First-principles data

The band of the bend of CH bonded to two C and Ru (mixed with the C-C stretch of CH bonded to two C and Ru; the 3rd highest in wavenumber of 4 such; 2 modes per cell) at the reacting site after the step N-H* + RuCp2 → N-Ru(C5H5)* + CpH on β-Si<sub>3</sub>N<sub>4</sub>(0001) covered with NH<sub>2</sub> (6.0 nm⁻²) and NH (6.0 nm⁻²) (simulation cell of 1.5 nm²) was studied in DFT (PBEsol) (remark: not checked against measurements; the product may have lower forms), where its absolute IR intensity A per cell (E-field perpendicular to the surface) equals 15 km/mol.
The band of the symmetric Si-O stretch of O bonded to two Si (mixed with the motion of the slab's own bonds; one mode per cell) at the reacting site after the step O-H* + SiPh(OMe)3 → O-SiPh(OMe)2* + MeOH on OH-terminated α-cristobalite SiO<sub>2</sub>(101) with 4.9 single Si-OH groups per nm² (simulation cell of 1.6 nm²) was studied in rev-vdW-DF2 (remark: not checked against measurements; the product may have lower forms; less sure, as it couples to atoms that were held), where its absolute IR intensity A per cell (E-field perpendicular to the surface) equals 0.1 km/mol.
Within DFT (PBEsol), the band of the O-H stretch of weakly hydrogen-bonded OH bonded to two Al (the lower in wavenumber of 2 such; one mode per cell) at the reacting site after the step O-SiMe3* + Al2Me6 → O-Al2Me5* + SiMe4 (earlier: SiMe3(NMe2) binds at O-H and loses NMe2 as HNMe2) on OH-terminated α-Al<sub>2</sub>O<sub>3</sub>(0001) with 15.3 bridging OH nm⁻² (simulation cell of 1.4 nm²) (remark: not checked against measurements; the product may have lower forms; rough, from few k-points) is found to have an in-plane IR intensity per cell (x + y) of 69 km/mol.
The band of the Si-Cl stretch of Cl bonded to Si (mixed with the motion of the slab's own bonds; rock of SiH3 bonded to Si; one mode per cell) at the reacting site after the step SiH3Cl(g) → SiH3* + Cl* (at the two atoms of one dimer (bare Si and bare Si)) on Si (001) (2×1 phase, H-capped elsewhere) (simulation cell of 2.4 nm²) was studied in r2SCAN+rVV10 (remark: not checked against measurements; the product may have lower forms), where its absolute IR intensity A per cell (E-field perpendicular to the surface) equals 8.4 km/mol.
Within DFT (PBEsol), the band of the rock of CH3 bonded to In (the higher in wavenumber of 2 such; 2 modes per cell) at the reacting site after the step O-H* + InMe3 → O-InMe2* + CH4 on OH-covered monoclinic HfO<sub>2</sub>(-111) (2.3 terminal OH nm⁻², 2.3 bridging OH nm⁻²) (simulation cell of 1.3 nm²) (remark: not checked against measurements; another conformer than in r2SCAN+rVV10; noisy force constants; the product may have lower forms; rough, from few k-points) is found to have an in-plane IR intensity per cell (x + y) of 65 km/mol.